Computed values

We ran r2SCAN+rVV10 on HBr/fluorinated β-Ga2O3(010) (F_t 2.9 nm⁻², F_br 8.7 nm⁻²) (not dissociated, surface concentration 0.73E14 cm-2) (remark: the surface is metastable, as it has a lower form; at best metastable, as a reacted form is lower in r2SCAN+rVV10) and found that its shortest bond from adsorbate Br to surface Ga is 2.74 Å, its shortest hydrogen bond (Br-H···F, from the adsorbate's H to the acceptor) is 1.69 Å and its largest change in Br-H bond length on adsorption is 0.044 Å.